Simulation summary

DFT-r2SCAN gives Zn2Al2Sn (I4/mmm) a density of electronic states at εF of 0.38 per eV per atom. DFT-r2SCAN predicts that Sr2Al3Ge (R-3m) has a density of electronic states at εF of 0.41 per eV per atom. DFT-r2SCAN predicts that SrHfTiIr2 (I-4m2) has a density of electronic states at εF of 0.77 per eV per atom. DFT-r2SCAN predicts that MgZr4C3 (R-3m) has a density of electronic states at εF of 0.30 per eV per atom.